ordered Ga0.75Al0.25P0.75As0.25 in Pmm2 by HSE06 hybrid DFT -> calculated largest energy gap near the Fermi level 2.077 eV, calculated E_gap (HOMO-LUMO) 2.077 eV
BaCu4P2 in R-3m, (10-11) surface, 6.9 Å film by SG4 (remark: doubtful: it includes the strain energy of another functional's geometry) -> E_surf 0.90 J/m^2
Nb2MoSe2Te4 in P3m1 by OFR2 -> D(E) averaged from about 0.4 eV below to about 0.4 eV above EF 0.625 states/eV per atom
Cu2HgGeS3Se in Cm by HSE06 hybrid DFT -> E_f -0.40 eV atom⁻¹
palladium silicide Pd5Si in Cmcm, neutral O_i, 36-atom cell, Pd-rich by mBEEF (remark: doubtful: it includes the strain energy of another functional's geometry) -> formation energy E_f 0.50 eV
CrB-type niobium monoboride, Zn_Nb, 1 in 14 by r2SCAN meta-GGA -> substitutional energy 3.28 eV
Ta2CN in P3m1, (11-20) surface, 4.8 Å film by DFT-LDA -> D(E) averaged from about 0.2 eV below to about 0.2 eV above EF 0.391 states/eV per atom
WRu2Pt in P4/mmm, neutral Pt vacancy, 32-atom cell, from the pure elements by r²SCAN-L (remark: doubtful: it includes the strain energy of another functional's geometry) -> formation energy E_f 3.32 eV
Mg2Pd4Sn3, (001) film, about 9 Å thick ({0001} on the underlying hexagonal axes), with Si for the outermost Sn by optB88-vdW -> electron work function 5.06 eV
LaCN2F, (110) film, about 13 Å thick (on the ordered crystal's own axes), with Cl for the outermost F by HSE06 hybrid DFT -> ionization energy 6.93 eV
Pd13In3 in Amm2 by HISS -> D(E) averaged from about 0.4 eV below to about 0.4 eV above EF 0.401 states/eV per atom
Sn2OF5 in C2/m, Cl_O, 1 in 4 by HSE06 hybrid DFT -> substitutional energy 3.92 eV
Ga2AlB2As5 in R3m by r²SCAN+SOC (remark: doubtful: it includes the strain energy of another functional's geometry) -> E_f -0.15 eV atom⁻¹
LiMgInO3 in Imm2, (010) surface, 6.4 Å film by MGGAC -> ionization energy 5.75 eV
magnesium titanium oxide MgTi3O6 in R-3, (11-20) surface, 5.2 Å film by DFT (PBEsol) -> electron affinity χ 3.89 eV
zirconium titanium nitride ZrTiN in Pmn2_1 by MACE-MPA-0 (machine-learned potential) -> E_f -1.24 eV atom⁻¹
Mg3Zn4O7 in R3 by mBJ -> calculated largest energy gap near the Fermi level 3.590 eV, calculated E_gap (HOMO-LUMO) 3.590 eV
strontium tin oxide in Imma by HISS -> calculated largest energy gap near the Fermi level 4.818 eV, calculated E_gap (HOMO-LUMO) 4.818 eV; vs lab value: SrSnO3 (Pnma): band gap = 3.93 eV
monoclinic indium orthoniobate, Ni_In, 1 in 4 by r²SCAN+rVV10 (remark: doubtful: it includes the strain energy of another functional's geometry) -> substitutional energy 3.42 eV
ordered Sc2CS0.5Se0.5 in P-6m2, (11-20) surface, 6.9 Å film by MACE-MPA-0 (machine-learned potential) -> E_surf 1.54 J/m^2
HgZn4S5 in I-4, neutral Hg vacancy, 40-atom cell by r²SCAN+D4 (remark: doubtful: the moment doesn't fit the electron count, so bands are partly filled on this k-mesh) -> total spin magnetic moment of the cell 1.171 μ_B, largest single-site spin moment (m_max) 0.123 μ_B
Cu-In compound Cu3In in P6_3/mmc, (0001) surface, 10.7 Å film by PBEsol+D3(BJ) (remark: doubtful: it includes the strain energy of another functional's geometry) -> E_surf 2.04 J/m^2
Pd-Ga-Al compound Pd2Ga2Al, (10-10)-cut slab, about 11 Å thick (on the ordered crystal's own axes) by DFT (PBEsol) -> electron work function 4.68 eV
ordered K0.5Li0.5CuBr2 in I222 by DD-RSH-CAM -> calculated largest energy gap near the Fermi level 5.285 eV, calculated E_gap (HOMO-LUMO) 5.285 eV